Task: estimate the r²SCAN result for ZrTi$_{2}$Pd [No. 123].
Answer: N(E$_{F}$) 0.94 per eV per atom

Task: estimate the r²SCAN result for Ba$_{3}$Cu$_{2}$F$_{12}$ [No. 58].
Answer: mean Bader atomic volume of barium 23.2 Å^3, mean Bader atomic volume of copper 6.9 Å^3 and mean Bader atomic volume of fluorine 13.4 Å^3

Task: estimate the r²SCAN result for Ba3Y2O5F2 [I4/mmm].
Answer: incompressibility 92 GPa

Task: estimate the r²SCAN result for gallium [No. 63].
Answer: second-order elastic constant C$_{11}$ 99.4 GPa, second-order elastic constant C$_{12}$ 46.8 GPa, second-order elastic constant C$_{13}$ 44.8 GPa, second-order elastic constant C$_{22}$ 102 GPa, second-order elastic constant C$_{23}$ 48.3 GPa and second-order elastic constant C$_{33}$ 81.0 GPa